DFT results

compound  symmetry  method  remark  result
Zn2AlO2N  Pca21  DFT-r2SCAN  -  bulk modulus 167 GPa
MgHgSe2  Pmn2_1, no. 31  r2SCANh, of the electrons alone, at long wavelengths  -  Δn 0.100; refractive index n 2.509
Sr2CdSbP  Cmc2_1, no. 36  r2SCAN+rVV10  -  elastic shear modulus 26 GPa; E-modulus 66 GPa
In2Te  P-3m1, no. 164  Boltzmann equation in r2SCAN  -  mean relative phonon linewidth at 300 K (BTE, r2SCAN) 7.42 %
Sc5AsSe5  C2/m, no. 12  r2SCAN+rVV10  -  calculated density 4.84 g/cm3; energy above the convex hull of competing phases -3 meV/atom; cohesive energy E_c 5.32 eV per atom; D(E_F) 0.33 per eV per atom
MgZrN2  P3m1  DFT-HSE06  -  calculated E_gap 3.33 eV
Y3WO7  C2221  DFT-r2SCAN  -  calculated density 6.51 g/cm3; energy above the convex hull of competing phases 52 meV/atom; cohesive energy E_c 7.05 eV per atom
Nd3GaO6  Cmc2_1, no. 36  DFT-HSE06  4f levels left out  calculated E_gap 5.32 eV